Relaxed structures from a DFT study of the etch step *InF + *O + HF(g) + HF(g) → *InF-F + *O-H + HF(g) (HF splitting its H-F bond over InF and O, with a second HF as the proton's relay) on fluorinated bixbyite In2O3(111), with 3.4 bridging F per nm²

They can include metastable forms, forms that only their symmetry keeps from distorting, and reference structures, such as a clean host or a free molecule. Many lattices were held, and may come from another functional. Learned potentials proposed many of the starting structures, and made any amorphous part.

A slab (14 F, 2 H, 48 In and 66 O atoms), relaxed in r2SCAN+rVV10 with the first 43 atoms held:
130
Lattice="14.3236 0 0 -7.1618 12.4046 0 0 0 25" pbc="T T F"
F 4.151 0.143 6.001
F 12.12 3.526 6
F 5.206 8.733 6
F -0.077 6.39 6.285
F 1.662 9.144 6.285
F -1.592 9.274 6.285
O 3.451 6.006 6.653
O -3.689 6.41 6.653
O 0.23 12.391 6.653
O 8.844 3.03 6.839
O 5.36 3.228 6.839
O 7.274 6.145 6.839
O 10.521 0.148 6.889
O 2.026 3.216 6.889
O 8.93 9.039 6.889
In -1.907 5.341 7.19
In 3.485 8.084 7.189
In -1.586 11.382 7.19
In 3.672 1.929 7.34
In 7.034 1.99 7.258
In 10.812 2.217 7.339
In 9.079 5.097 7.258
In 5.366 5.315 7.258
In 6.993 8.256 7.339
In -0.003 8.269 7.433
In 1.715 5.209 7.535
In -3.512 8.311 7.536
In 1.789 11.287 7.535
In 0.351 2.24 7.654
In -5.401 10.977 7.654
In 5.042 11.591 7.654
O 1.878 0.639 7.798
O 12.827 1.309 7.797
O 6.772 10.455 7.797
O -0.246 4.362 8.107
O 3.502 10.012 8.106
O -3.265 10.432 8.107
O 5.278 0.785 8.201
O 11.001 4.179 8.202
O 5.2 7.438 8.201
O -1.668 7.31 8.318
O 1.661 7.307 8.317
O -0.001 10.191 8.318
O 7.307 2.257 9.332
O 5.476 4.964 9.349
O 8.731 5.25 9.353
O 10.544 1.837 9.53
O 3.489 2.348 9.545
O 7.466 8.216 9.582
O 1.95 4.874 9.71
O -3.919 8.281 9.745
O 1.958 11.649 9.707
O 0.291 2.016 9.833
O -5.561 11.14 9.838
O 5.248 11.656 9.83
In 12.531 1.356 10.147
In 6.866 10.195 10.136
In 2.064 0.874 10.161
In 5.42 1.298 10.216
In 10.485 4.041 10.203
In 5.598 7.068 10.227
In 0.006 4.135 10.313
In -3.587 10.333 10.324
In 3.554 10.34 10.307
In 7.182 4.155 10.394
In 8.746 1.204 10.475
In 3.841 4.227 10.483
In 1.796 6.92 10.478
In -2.06 7.39 10.489
In 0.26 10.491 10.474
In 8.911 6.996 10.603
O -0.294 6.244 10.788
O 1.875 9.025 10.795
O -1.613 9.534 10.796
O -1.931 3.399 10.935
O 5.157 9.051 10.909
O -3.26 12.369 10.95
O 6.864 0.044 11.14
O 3.784 6.433 11.144
O 10.837 5.912 11.152
O 5.616 3.052 11.402
O 8.892 3.3 11.383
O 7.053 6.066 11.457
O 1.664 0.995 12.297
O 12.627 0.955 12.288
O 7.123 10.546 12.265
O 9.107 0.826 12.484
O 0.279 3.912 12.494
O 3.351 4.086 12.488
O 3.589 10.669 12.513
O -3.913 10.206 12.557
O 9.163 7.495 12.698
O 1.496 6.958 12.818
O -1.867 7.599 12.83
O 0.359 10.204 12.839
In -0.322 6.008 12.985
In 2.076 9.078 12.994
In -1.767 9.668 12.979
In -1.689 3.019 13.106
In 5.285 9.419 13.071
In -3.671 12.352 13.126
In -0.02 0.046 13.158
In 10.7 6.152 13.335
In 0.147 12.395 13.348
In 1.908 2.931 13.45
In 3.515 6.056 13.351
In 8.612 9.401 13.39
In 10.826 0.172 13.476
In 8.948 2.895 13.474
In 5.243 3.163 13.491
In 7.293 6.264 13.597
O -1.941 4.986 13.796
O 8.97 4.962 13.846
O 3.744 8.138 13.796
O -1.795 11.596 13.784
O 7.034 2.08 13.915
O 5.461 5.227 13.931
O 6.827 8.324 13.865
O 3.664 1.84 14.04
O 10.896 2.233 14.037
F 0.023 1.912 14.339
F -5.591 11.504 14.316
F 5.477 11.521 14.331
F 2.143 4.769 14.647
F 1.935 11.884 14.664
F -3.413 7.267 15.272
H -4.139 7.986 15.393
F 9.213 8.834 15.409
H 8.186 7.662 15.811
F 7.835 6.772 15.868

A slab (14 F, 2 H, 48 In and 66 O atoms), relaxed in r2SCAN+rVV10 with the first 43 atoms held:
130
Lattice="14.3236 0 0 -7.1618 12.4046 0 0 0 25" pbc="T T F"
F 4.151 0.143 6.001
F 12.12 3.526 6
F 5.206 8.733 6
F -0.077 6.39 6.285
F 1.662 9.144 6.285
F -1.592 9.274 6.285
O 3.451 6.006 6.653
O -3.689 6.41 6.653
O 0.23 12.391 6.653
O 8.844 3.03 6.839
O 5.36 3.228 6.839
O 7.274 6.145 6.839
O 10.521 0.148 6.889
O 2.026 3.216 6.889
O 8.93 9.039 6.889
In -1.907 5.341 7.19
In 3.485 8.084 7.189
In -1.586 11.382 7.19
In 3.672 1.929 7.34
In 7.034 1.99 7.258
In 10.812 2.217 7.339
In 9.079 5.097 7.258
In 5.366 5.315 7.258
In 6.993 8.256 7.339
In -0.003 8.269 7.433
In 1.715 5.209 7.535
In -3.512 8.311 7.536
In 1.789 11.287 7.535
In 0.351 2.24 7.654
In -5.401 10.977 7.654
In 5.042 11.591 7.654
O 1.878 0.639 7.798
O 12.827 1.309 7.797
O 6.772 10.455 7.797
O -0.246 4.362 8.107
O 3.502 10.012 8.106
O -3.265 10.432 8.107
O 5.278 0.785 8.201
O 11.001 4.179 8.202
O 5.2 7.438 8.201
O -1.668 7.31 8.318
O 1.661 7.307 8.317
O -0.001 10.191 8.318
O 7.314 2.267 9.334
O 5.494 4.973 9.353
O 8.739 5.247 9.369
O 10.541 1.842 9.533
O 3.492 2.378 9.53
O 7.471 8.206 9.592
O 1.948 4.881 9.712
O -3.919 8.266 9.74
O 1.948 11.62 9.707
O 0.289 2.02 9.83
O -5.566 11.158 9.811
O 5.246 11.651 9.832
In 2.068 0.885 10.144
In 12.532 1.349 10.146
In 5.428 1.316 10.209
In 10.494 4.052 10.213
In 5.608 7.074 10.227
In 6.885 10.198 10.153
In 0.006 4.136 10.308
In 3.557 10.327 10.31
In -3.567 10.354 10.281
In 8.743 1.174 10.44
In 7.189 4.163 10.407
In 3.845 4.24 10.48
In 1.798 6.925 10.479
In -2.051 7.397 10.493
In 0.228 10.458 10.506
In 8.92 6.995 10.623
O -0.291 6.242 10.796
O 1.873 9.024 10.81
O 3.909 0.013 10.908
O -1.931 3.393 10.935
O 5.175 9.051 10.924
O -1.638 9.512 10.851
O 6.86 0.033 11.125
O 3.792 6.434 11.134
O 10.837 5.92 11.198
O 5.628 3.064 11.407
O 8.898 3.307 11.405
O 7.052 6.072 11.5
O 12.64 0.944 12.288
O 1.663 1.009 12.289
O 7.163 10.525 12.274
O 9.113 0.74 12.44
O -3.999 10.296 12.364
O 0.287 3.9 12.484
O 3.366 4.098 12.493
O 3.605 10.65 12.519
O 1.519 6.958 12.82
O 9.117 7.395 12.766
O -1.825 7.572 12.864
O 0.307 10.155 12.881
In -0.282 5.982 12.995
In 2.074 9.086 13.012
In 0.005 0.022 13.149
In -1.687 3.004 13.102
In 5.34 9.442 13.087
In -1.976 9.632 13.121
In -3.682 12.379 13.078
In 3.519 6.066 13.344
In 0.112 12.31 13.327
In 8.931 2.697 13.413
In 1.913 2.936 13.449
In -3.51 6.294 13.389
In 10.849 0.135 13.468
In 5.247 3.164 13.49
In 8.765 9.383 13.47
In 7.232 6.379 13.637
O -1.927 4.968 13.79
O 3.784 8.143 13.772
O -1.85 11.603 13.767
O 7.009 2.005 13.902
O 8.898 4.787 13.926
O 3.664 1.855 14.034
O 10.888 2.195 14.031
O 5.471 5.239 13.951
O 6.913 8.44 13.985
F 0.02 1.899 14.328
F -5.561 11.485 14.333
F 5.494 11.515 14.337
F 2.113 4.781 14.634
F -3.684 9.054 14.553
F 1.941 11.895 14.656
H 9.017 4.843 14.887
F 10.366 6.453 15.479
F 8.104 6.6 15.691
H 9.212 6.611 15.665
